* reaction 3 Al(CH3)3(g) + 1/2 [ScBr3]2(g) → Al3Sc(s) + 3 C2H6(g) + 3 CH3Br(g): ωB97M-V with measured sublimation enthalpies and rev-vdW-DF2's formation energy of the solid (remark: this method missed its lab check) ΔH(298 K) of reaction 2.67 eV
* amorphous Nb2O5, reaction Nb-O + H2O → Nb-OH + H-O of one molecule with one Nb-O bond, at one 1.86 Å bond picked for a low transition state and for a low product, with the attacked Nb bonded to 5 O, and the leaving O to 2 Nb at an angle of 110° to the bond: r2SCAN+rVV10 (remark: this method missed its lab check on reaction energies; a learned potential made the glass; other bonds change too; the search is unsure in glasses with a metal; the attacked bond doesn't fully break; counted from a lower form of the glass) Gibbs free energy of reaction at 25 °C with each gas at 1 bar -0.85 eV, Gibbs free energy of reaction at 400 °C with each gas at 1 bar -0.24 eV, Gibbs free energy of reaction at 900 °C with each gas at 1 bar 0.53 eV
* CoSi (cobalt silicide) [P2₁3, #198], freestanding 1.75 nm thick membrane with (100) surface orientation, made, 32-atomic-layer slab, Co/Si termination on both sides, each cut 1.32 Å above the adjacent Co/Si layer: DFT (r2SCAN) (remark: not checked against measurements; magnetic here, unlike the bulk, perhaps spuriously) energy per atom relative to the bulk crystal at 0 K 0.195 eV/atom, excess energy per unit nominal surface area at 0 K 2.60 J/m^2
* antipolar orthorhombic (Pbca) Hf0.5Zr0.5O2 with La on 3.12% of the cation sites, Ga on 3.12% of the cation sites and compensating vacancies on 1.56% of the O sites, stress-free, one quasi-random Hf15Zr15LaGaO63 cell: HSE06 on r2SCAN+rVV10 geometries (remark: not checked against measurements) theoretical E_g (counting any defect levels) 5.39 eV